DFT results

compound; system; theory; remark; result
substitutional F on the O site in amorphous In-Zn-O (In:Zn = 1:3); O site, d(O–Zn) = 1.93, 2.02, 2.03 Å and d(O–In) = 2.11 Å in the defect-free cell; r2SCAN; "a learned potential made the glass; not checked against measurements; one site in one model"; "reaction energy of filling the O vacancy (negative if favourable) (from ½F2, charge 0 when empty and +1 when filled, Fermi level at the conduction band minimum) -4.42 eV; reaction energy of filling the O vacancy (negative if favourable) (from ½F2, charge +2 when empty and +1 when filled, Fermi level at the conduction band minimum) -4.17 eV"
gas-phase reaction B(NMe2)2(OiPr) → B(NMe2)(OiPr) + NMe2; -; ωB97M(2)//PBE0-D3(BJ); not checked against measurements; bond dissociation enthalpy at 298 K 457.2 kJ/mol
amorphous In-Ga-Zn oxide (In:Ga:Zn = 2:1:2); O atom (bonded to 2 In, 1 Ga and 1 Zn at 1.90 to 2.26 Å), defect-free, quenched sample 4; LAK on r2SCAN geometries; "such values missed their lab check; a learned potential made the glass"; quadrupole coupling C_Q of ¹⁷O 0.79 MHz
SiO2 (amorphous, 4.1 surface F per nm²); (dimethylamino)trimethylsilane adsorbed, lateral cell area: 1.45 nm²; transition-state theory on optB88-vdW//r2SCAN+rVV10; "not checked against measurements; one patch of a glass that a learned potential made; the slab has a lower form"; "Arrhenius activation energy of molecular desorption (250 °C) 0.78 eV; log10 of the rate constant of molecular desorption in s⁻¹ (150 °C) 8.6; log10 of the rate constant of molecular desorption in s⁻¹ (250 °C) 10.4; log10 of the rate constant of molecular desorption in s⁻¹ (350 °C) 11.6; log10 of the rate constant of molecular desorption in s⁻¹ (450 °C) 12.4"